DFT results

When a ZnSiN2 (010) (Pna21)/BiVO4 (010) (C2/c) stack is calculated with r²SCAN+rVV10 with HSE06 band edges, the valence offset (film less substrate) is 0.182 eV and the conduction offset (film less substrate) is 1.92 eV. When a RuAs2 (101) (Pnnm)/Rb2P3 (011) (Fmmm) stack is calculated with r²SCAN+rVV10 with HSE06 band edges, the valence offset (film less substrate) is -0.0264 eV and the conduction offset (film less substrate) is -0.385 eV. We ran r²SCAN+rVV10 on Mg (0001) (P63/mmc) grown on Sr2Ru3O10 (100) (C2/m) and found that its work of separation is 4.18 J/m², its shortest distance across is 1.89 Å and its contact potential is -0.252 eV. When P63/mmc Zr(10-11) on I4/mcm Ta2Si(101) is calculated with r²SCAN+rVV10, the work of separation is 4.11 J/m², the shortest distance across is 2.70 Å and the contact potential is 0.0213 eV.